Simulation summary

Cu3Ti-type SnCu3(021) / r2SCAN / surface energy per unit area: 0.94 J/m²